HSE06 run on ordered PbS₀.₂₅Se₀.₂₅Te₀.₅ (Cm, no. 8) finished: theoretical direct band gap = 0.911 eV